Calculations on one impact of a neutral 5 eV Cl atom on bare TiN(100) (incident along the normal, aimed at a point 0.1 Å from the highest Ti atom, on a line that passes 0.10 Å from Ti 0.2 Å below the top and 0.10 Å from N 2.2 Å below the top, slab at 0 K, at the moment of the greatest force on the projectile) with r2SCAN+rVV10 on r2SCAN geometries (remark: not checked against measurements; one trajectory, not a mean) yield a system potential energy measured from that of the unperturbed target and the free projectile of 3.01 eV. With RPBE on r2SCAN geometries, we obtain for one impact of a neutral 25 eV Cl atom on free sheet of graphene (incident along the normal, on a line that passes 1.10 Å from C at the top and 1.11 Å from C at the top, slab at 0 K, at the moment of the greatest force on the projectile) (remark: not checked against measurements; one trajectory, not a mean) a system potential energy measured from that of the unperturbed target and the free projectile of 13.96 eV.